Computed values

rhodium aluminide (Pm-3m, #221), substrate-free layer, 2.95 nm thick, parallel to the (110) plane, 14-layer slab; DFT (r2SCAN) (remark: not checked against measurements); formation energy per atom relative to the parent bulk crystal at 0 K: 0.110 eV per atom; (E − E_bulk)/A at 0 K (A the nominal surface area): 1.96 J/m2
amorphous Si3N4 with 4.3 NH2 and 4.3 NH per nm², reaction RuCpEt(CO)2 → Ru(C5H5)Et(CO)* + CO (RuCpEt(CO)2 = dicarbonyl(cyclopentadienyl)(ethyl)ruthenium) at a full inhibitor layer of acetic acid (bound by AcOH + NH2* → C2H3O2* + NH3; 4.3 per nm²), less one molecule per cell,, 1.16 nm² cell, gas at 10 Pa; transition-state theory on rev-vdW-DF2//r2SCAN+rVV10 (remark: not checked against measurements; an unconfirmed saddle; its edge-sharing tetrahedra may be unusually reactive; one patch of a glass that a learned potential made; the slab has a lower form; with estimated vibrations); log10 of the rate constant from the adsorbed state in s⁻¹ at 250 °C: -9.6
gas-phase dissociative ionization e⁻ + Sc(MeCp)3 → Sc(MeCp)2 + MeCp⁺ + 2 e⁻; r2SCAN-D4//ωB97X-D3(BJ) (remark: not checked against measurements; a ground state's spin is unsure); thermochemical threshold at 0 K: 10.72 eV
low-density a-InGaZnO4 (ρ = 5.53 g/cm³), O atom (bonded to 2 In and 1 Zn; 3.61 Å from the defect) at an O vacancy (charge +2; the missing O was bonded to 1 In, 2 Ga and 1 Zn; nearest metals Ga at 2.1 Å, Ga at 2.2 Å, In at 2.5 Å, Zn at 2.8 Å and Ga at 3.7 Å); LAK on r2SCAN geometries (remark: such values missed their lab check; a learned potential made the glass); ¹⁷O quadrupolar coupling constant C_Q: 4.25 MHz
a-SiO2 surface, OH coverage 4.1 nm⁻², etch step (*O)2SiF(OH) + HF(g) + HF(g) → (*O)SiF2(OH) + *OH + HF(g) (HF breaking the Si-O back bond, with a second HF as the proton's relay), one Si at the site coordinated before the step to F at 1.59 Å and O at 1.59, 1.61 and 1.63 Å, 1.45 nm² simulation cell; ωB97M-V//r2SCAN+rVV10 (remark: not checked against measurements; a better way to the gas may need less; one patch of a glass that a learned potential made; one site of one small amorphous model; the reference surface relaxed to a lower form; the surface is metastable, as it has a lower form); E_des of the gaseous product: 0.65 eV
zinc blende AlN with Sc on 8.33% of the cation sites, stress-free, one quasi-random Al44Sc4N48 cell; HSE06 on r2SCAN+rVV10 geometries (remark: not checked against measurements); valence-band-edge shift from the wurtzite phase, referenced to the anions: -0.24 eV; ΔE_c relative to wurtzite (anion-aligned): -1.23 eV
anatase titanium dioxide, iron substituting for titanium (Fe_Ti), charge -2, spin 2, about D2d symmetry, nucleus: Fe with 6 O at 2.04 to 2.11 Å, part of the defect and with the most spin; r2SCAN on HSE06 geometries; net spin within the atom's Voronoi cell: 3.909 electrons
H/Si(110) (H-capped everywhere but the reacting site), band of the Si-Si stretch of SiH3 bonded to Si (mixed with the motion of the slab's own bonds; one mode per cell) at the reacting site after the step SiH4(g) → SiH3* + H* (at two bonded surface atoms (bare Si and bare Si)), cell area 1.3 nm²; DFT (PBEsol) (remark: the product may have lower forms); average length of the stretching bonds: 2.353 angstrom
the reaction SiHBr2* → SiHBr* + Br* on Si-terminated TiSi(210) (axes b < c < a); harmonic transition-state theory on optB88-vdW//rev-vdW-DF2 (remark: the same calculation in rev-vdW-DF2 missed its lab check on barriers); log10 k_f(200 °C) in s⁻¹: 11.9; log10 k_f(300 °C) in s⁻¹: 12.1; log10 k_f(400 °C) in s⁻¹: 12.2; log₁₀(k_−1/s⁻¹), reverse step, per site with θ = 1 for each reacting adsorbate, T = 300 °C: 11.2
formation of AlI* and acac* from Al(acac)I* on the Al/Ni-terminated (110) face of NiAl, acac: acetylacetonate; harmonic transition-state theory on optB88-vdW//rev-vdW-DF2 (remark: the same calculation in rev-vdW-DF2 missed its lab check on barriers); log10 k_f(200 °C) in s⁻¹: 1.0; log10 k_f(300 °C) in s⁻¹: 3.0; log10 k_f(400 °C) in s⁻¹: 4.4; log₁₀(k_−1/s⁻¹), reverse step, per site with θ = 1 for each reacting adsorbate, T = 300 °C: 11.9
NbSn2 (Fddd, #70), relaxed using the r2SCAN functional, a the shortest axis and c the longest; r2SCAN + spin-orbit coupling + Boltzmann transport with a constant relaxation time (remark: the same calculation in r2SCAN missed its lab check on Hall coefficients for a constant mean free path; a component's sign depends on the scattering that is assumed); weak-field ordinary Hall coefficient at 295 K with the magnetic field along the a axis: -7.00 ×10⁻¹⁰ m³/C; initial slope dρ_H/dB of the ordinary Hall resistivity for B ∥ b at 295 K (negative if electron-like): -4.53 ×10⁻¹⁰ m³/C; normal Hall coefficient at 295 K in a weak magnetic field parallel to c (negative for n-type conduction): -2.86 ×10⁻¹⁰ m³/C; ordinary R_H at 295 K (low-field limit, directional average, negative if electron-like): -4.80 ×10⁻¹⁰ m³/C
GeAsSe (Pnna), C on Se's site; hybrid DFT (HSE06) (remark: this charge state isn't settled); distance between C and its nearest neighbor Ge in the -2 charge state: 1.90 angstrom; displacement of C from the lattice site in charge state -2: 0.96 angstrom
surface reaction HCOOH_ads → COOH_ads + H_ads on single-crystal Cu(111); harmonic transition-state theory on RPBE//rev-vdW-DF2 (remark: the reactant is unbound in this method, so this means little); log10 k_f(200 °C) in s⁻¹: -0.6; log10 k_f(300 °C) in s⁻¹: 1.7; log10 k_f(400 °C) in s⁻¹: 3.3
substitutional nitrogen impurity (N_O) in amorphous In-Ga-Zn-O of composition In:Ga:Zn = 2:1:3, fourfold oxygen site, In–O bonds of 2.19, 2.22, 2.23 and 2.25 Å before substitution, ε_F at the CBM, ½N2 and ½O2 as references; DD-PBE0 (remark: a learned potential made the glass; not checked against measurements, and a related check on crystals missed; a single hole may be bound too weakly; one site in one model; includes a lasting rearrangement of the glass); energy required to form the defect in charge state 0: 4.80 eV
the gas-phase reaction C6H5NH2 + Si(OH)(OSiH3)3 → H2O + Si(OSiH3)3(NHC6H5), second reactant: a molecular model of a lone silanol; surface modeled: silica; r2SCAN-D4//ωB97X-D3(BJ) (remark: not checked against measurements); Δ_rH(298 K): 37.8 kJ/mol
gas-phase ion-pair formation e⁻ + V(OMe) → V⁺ + OCH3⁻ + e⁻; PBE0-D3(BJ)//ωB97X-D3(BJ) (remark: not checked against measurements); thermochemical threshold at 0 K: 9.12 eV
W(C6H6)2 on Si-terminated tetragonal WSi2(112); detailed balance with unit sticking on optB88-vdW//rev-vdW-DF2 (remark: the same calculation in rev-vdW-DF2 missed its lab check on binding energies); log10 of the desorption rate constant in s⁻¹ at 200 °C: 3.8; log10 of the desorption rate constant in s⁻¹ at 300 °C: 6.1; log10 of the desorption rate constant in s⁻¹ at 400 °C: 7.7
the reaction MoNF5* → MoNF4* + F* on Mo/N-terminated β-Mo2N(001); rev-vdW-DF2 (remark: this method puts whole depositions too far uphill); reaction energy for separately adsorbed reactants and products: -1.41 eV
clean (0001) surface of ruthenium, reaction RuO4 → RuO3* + O* at a full inhibitor layer of hexanethiol (bound by HexSH → C6H13S* + ½ H2; 5.7 per nm²), less one molecule per cell,, 1.57 nm² supercell; optB88-vdW//r2SCAN+rVV10 (remark: not checked against measurements; an unconfirmed saddle; its electronic state is in doubt); E_TS relative to the separated reactants: -3.67 eV; E_TS − E_IS, with the adsorbed state as initial state (IS): 0.07 eV; inhibitor-induced shift in transition-state energy (inhibited minus uninhibited surface, each at its best site): 0.89 eV
monoclinic ZrO2 (P21/c), N on O's site, charge 0, spin 1/2, on the O site with 3 Zr at a mean 2.09 Å, about C1 symmetry; DD-PBE0 on HSE06 geometries (remark: this charge is never the stable one); combined contribution of all nitrogen atoms to the net spin magnetisation: 0.84 electrons; combined contribution of all oxygen atoms to the net spin magnetisation: 0.16 electrons; combined contribution of all zirconium atoms to the net spin magnetisation: 0.00 electrons
the reaction CH3C(CH2)CH3* → CH3C(CH)CH3* + H* on Si-terminated hexagonal MoSi2(10-11); r2SCAN+rVV10//rev-vdW-DF2 (remark: the same calculation in rev-vdW-DF2 missed its lab check); activation energy from the adsorbed reactant: 0.78 eV; energy of the activated complex relative to the reactant in the gas phase: -0.75 eV
Ca and Si co-doped wurtzite AlN (16.7% and 16.7% of cation sites, respectively), film orientation (0001), 0% biaxial strain, Al32Ca8Si8N48 simulation cell, one quasi-random structure; r2SCAN+rVV10 (remark: not checked against measurements); piezoelectrically stiffened longitudinal sound velocity along the c axis: 9.75 km/s
tetragonal P42/nmc ZrO2 with In substituting 6.25% of the cation sites and charge-compensating vacancies on 1.56% of the O sites, on a (001) polar-phase template at 0% epitaxial strain, in its own energetically favored orientation, one Zr30In2O63 quasirandom configuration; r2SCAN+rVV10; Bader charge of In (average): 2.00 e; Bader charge of Zr (average): 2.69 e; Bader charge of O (average): -1.35 e
InEt3 adsorbed on hydroxylated wurtzite ZnO(10-10), with 3.0 terminal OH, 3.0 bridging OH and 3.0 H2O per nm², coverage 0.75 × 10¹⁴ cm⁻², molecular state; r2SCAN+rVV10; shortest adsorbate–surface In–O distance: 2.29 angstrom; largest change in In-C bond length on adsorption: 0.033 angstrom